According to transition-state theory on ωB97M-V//r²SCAN+rVV10 with a CCSD(T) cluster correction, the reaction Si2H5* → SiH* + SiH4(g) (elimination from an adsorbed fragment; the group's SiH3 leaves with one of its own H atoms) at the two atoms of one dimer (Ge-Si2H5 and Ge-H) on otherwise H-saturated Ge(001)(2×1) (2.56 nm² surface cell) (remark: not checked against measurements; the products lie above the transition state) has a log10 of the rate constant of crossing the barrier in s⁻¹ (from the start of the path, 300 °C) of -2.8, a log10 of the rate constant of crossing the barrier in s⁻¹ (from the start of the path, 400 °C) of -0.4 and a log10 of the rate constant of crossing the barrier in s⁻¹ (from the start of the path, 500 °C) of 1.4.
At the r²SCAN+rVV10 level, HCOOH on Co(0001)-(1×1)-H with H in fcc hollow sites (non-dissociative adsorption, θ = 1.19 nm⁻²) (remark: at best metastable, as a reacted form is lower in r2SCAN+rVV10) shows a shortest nonbonded distance from adsorbate H to surface Co of 2.77 Å, a largest change in C-O bond length on adsorption of -0.007 Å, a largest change in O-H bond length on adsorption of 0.006 Å and a largest change in C-H bond length on adsorption of 0.001 Å.